{"formula": "Rb2NpO2Br4", "sg": "C2/m", "xc": "r2SCAN+rVV10", "E_f [eV/atom]": -2.14}
{"formula": "TiV5C3", "sg": "C2/m", "xc": "r2SCAN", "E_f [eV/atom]": -0.55}